Task: estimate the AMSET without the carriers' screening of phonons (r2SCAN's bands fitted to HSE06's, with spin-orbit coupling) result for Cu2MgSnTe4 in I-42m (temperature: 900, bands: hse06, carriers: electrons, doping: 19).
Answer: polar optical phonon scattering rate of electrons in the pure crystal at 900 K 47.3 per ps and Seebeck coefficient calculated with AMSET at 900 K and an electron concentration of 10¹⁹ cm⁻³ -357 μV/K

Task: estimate the AMSET without the carriers' screening of phonons (r2SCAN's bands fitted to HSE06's, with spin-orbit coupling) result for SrBiSe2F in P21/m (temperature: 900, bands: hse06, carriers: electrons, doping: 19).
Answer: polar optical phonon scattering rate of electrons in the pure crystal at 900 K 292.6 per ps and Seebeck coefficient calculated with AMSET at 900 K and an electron concentration of 10¹⁹ cm⁻³ -311 μV/K